Simulation summary

We ran HSE06 hybrid DFT on Br substituting for Cl in K2OsO2Cl4 (I4/mmm) (1 in 16) and found that its calculated widest gap near the Fermi level is 3.391 eV and its calculated gap between filled and empty levels is 3.391 eV.